PBEsol gives the band of the torsion of OH bonded to Hf (one mode per cell) at the reacting site before the step Hf-O-H* + SiCl4 → Hf-O-SiCl3* + HCl (earlier: HfCl4 binds at O-H and loses Cl as HCl, then H2O replaces the grafted group's Cl with OH, releasing HCl (three times)) on SiO$_2$(101) (α-cristobalite, 4.9 single silanols/nm²) (A$_{cell}$ = 1.6 nm²) (remark: such values missed their lab check in r2SCAN+rVV10; less sure, as it couples to atoms that were held) a wave number (harmonic) of 419 cm⁻¹. r²SCAN gives substitutional Si on the Al site at the Al$_3$Sc(111)/Ti(0001) coincidence interface (solute coverage 1 atom per 0.87 nm², 1:4 coincidence cell, 0° rotation, Ti strained -1.6% and -1.6%) (remark: not checked against measurements; an idealized interface, with no sites tried inside the Ti; a lower structure may exist; a lower, rearranged form isn't counted; the conductor would break within itself first) a free-surface segregation energy from a substitutional site in bulk Al$_3$Sc (negative if bound), solute on the Al$_3$Sc fracture surface of -0.55 eV. DD-r2SCAN gives the (Sn$_\text{In}$–Va$_\text{Zn}$) defect complex in monoclinic InGaZnO$_4$ (IGZO) (P2/m) (cations ordered, energetically most favourable configuration at each charge) (remark: not checked against measurements) a relaxation volume of the defect with charge -1, electron chemical potential at the VBM of -3.2 Å3, a trace of the relaxation volume tensor for q = -1, E$_F$ at the CBM of -6.9 Å3, a rate of change of the formation energy with equibiaxial tensile strain in (001), charge -1, Fermi level at the top of the valence band of -40 meV/% and a strain coefficient of the formation energy for uniaxial stress along [100], tension positive, charge state q = -1, E$_F$ = VBM of -10 meV/%. CCSD(T)//ωB97X-D3(BJ) gives the gas-phase dissociative electron attachment e⁻ + InCl2(SMe) → InCl(SMe) + Cl⁻ (remark: not checked against measurements) a reaction threshold energy from thermochemistry at 0 K of 0.25 eV.